DFT results

Q: What does r²SCAN+U give for Fr2KVF6 in R-3m?
A: The E_form is -3.2 eV per atom.